DFT results

compound & space group & system & expt. & functional & result \\
\hline
Ag2 Ge1 S3 & #9 & (010) plane strained biaxially by -0.5% & - & HSE & longest distance from Ge to its first shell of neighbours 2.328 Å; strain normal to the (010) plane 0.422 % \\
aluminum arsenide (AlAs) & - & (110) plane strained biaxially by +0.75% & - & PET-OMat-S (machine-learned potential) & energy relative to the unstrained cell 1.215 meV/atom; mean in-plane stress, positive in tension 1.076 GPa \\
Mg3 O4 Zn1 & #166 & -1.5% uniaxial strain parallel to [0001] & - & PET-OMat-S (machine-learned potential) & energy relative to the unstrained cell 2.037 meV/atom; uniaxial stress, positive in tension -4.398 GPa \\
InAl2PAs2 & I-4m2 & - & - & WC & hole mass (harmonic mean over directions) 0.196 m_e \\
Heusler NbRu$_2$Ga & #225 & - & - & HISS & lowest optical phonon at the zone centre (negative if imaginary) 209.3 cm⁻¹ \\
Co1 Ni1 Zn2 & #139 & - & - & HSE & volume 11.6 Å³/atom \\
Pb1 Pt2 Sc1 & #225 & - & - & GGA-PBEsol & density of states within about 0.2 eV of the Fermi level 0.507 states/eV per atom; mean Fermi velocity 6.773 10⁵ m/s; elastic constant C11 130.9 GPa; elastic constant C12 139.3 GPa; elastic constant C44 40.59 GPa \\
Cl3 H1 Rb4 & #65 & under an applied pressure of 4 GPa & - & r²SCAN & longest distance from H to its first shell of neighbours 2.952 Å; change in volume -16.12 % \\
MgAl2O4 spinel & Fd-3m & +1.6% uniaxial strain along [110] & unstrained MgAl2O4 (Fd-3m): thermal conductivity = 15 W/(m K) (ceramic) & PET-MAD-S 1.6 (machine-learned potential) & mean lattice thermal conductivity at 300 K 31.09 W/(m K); mean lattice thermal conductivity at 300 K with a single isotope of each element 31.47 W/(m K) \\
Al2 Ru1 & #123 & - & - & r²SCAN-L & energy of formation -0.53 eV/atom \\
Cu4 Ge1 Mg2 Zr1 & #123 & - & - & GGA-PBEsol & energy of formation -0.06 eV/atom \\
CsCuSe & Cmcm & -1.2% uniaxial strain along [100] & - & optPBE-vdW & volume 37.2 Å³/atom \\
Cs2 S4 Sn2 Sr1 & #12 & - & - & HSE & highest zone-centre vibration of the computed cell 300.2 cm⁻¹ \\
MgPd2Ga & P4/mmm & - & - & GGA-PBEsol & bulk modulus 137 GPa \\
Al1 As4 In3 & #156 & (0001) plane strained biaxially by +0.75% & - & PET-OMAD-S (machine-learned potential) & lowest optical phonon at the zone centre (negative if imaginary) 35.44 cm⁻¹ \\
zinc silicate (Zn$_2$SiO$_4$) & #121 & - & - & GGA-PBEsol & bulk modulus 107 GPa \\